At the DFT-PBEsol level, Cu2Ir4TiZr [P4/mmm, No. 123] (-2% biaxial strain in the (100) plane) shows a near-Fermi-level density of states (DOS, window half-width ≈ 0.4 eV) of 0.710 states/eV per atom, a strain energy of 13.69 meV per atom and a direction-averaged in-plane stress σip (positive for tension) of -7.675 GPa.
At the AM05 level, Al2ZnCu3 [Immm, No. 71] shows a near-Fermi-level density of states (DOS, window half-width ≈ 0.4 eV) of 0.180 states/eV per atom.
At the DFT-r2SCAN level, VTi3SiC2 [Cmcm, No. 63] (on the lattice of HfTi3SiC2) shows a near-Fermi-level density of states (DOS, window half-width ≈ 0.4 eV) of 0.469 states/eV per atom.
At the SCAN+rVV10 level, Sn5Te6 [R-3m, No. 166] shows a near-Fermi-level density of states (DOS, window half-width ≈ 0.4 eV) of 0.433 states/eV per atom.
According to rVV10, Ga2Ge3S3Te3 [R3m, No. 160] has a near-Fermi-level density of states (DOS, window half-width ≈ 0.4 eV) of 0.287 states/eV per atom.
According to r²SCAN+D3(BJ), C10H12Cl2AgN4O2 [P-1] (at 6 GPa) (remark: doubtful: the average over energy may be far from the value at the Fermi level itself, and can even change the other way) has a near-Fermi-level density of states (DOS, window half-width ≈ 0.4 eV) of 0.086 states/eV per atom.
According to DFT (LDA), In9Ir2Sr [P6/mmm, No. 191] (+2.4% biaxial strain in the (11-20) plane, other dimensions held) has a near-Fermi-level density of states (DOS, window half-width ≈ 0.4 eV) of 0.358 states/eV per atom.
According to DFT-PBEsol, W2TiCr2N5 [P-6m2, No. 187] (P-6m2 order with 10% unlike pairs) has a near-Fermi-level density of states (DOS, window half-width ≈ 0.4 eV) of 0.615 states/eV per atom, a spin polarization P close to the Fermi level of 12.52 %, a highest spin moment of any atom of 0.947 μ_B and an energy difference ΔE with respect to the P3m1 arrangement having 10% dissimilar-atom pairs of -0.532 meV per atom.